MACE-MPA-0 (machine-learned potential) run on SnSi₂Ge₃ (space group Cm) finished: shear modulus (Hill average) = 29.48 GPa, Young's modulus (Hill average) = 76.58 GPa, Poisson's ratio (Hill average) = 0.299, Vickers hardness (empirical estimate) = 4.451 GPa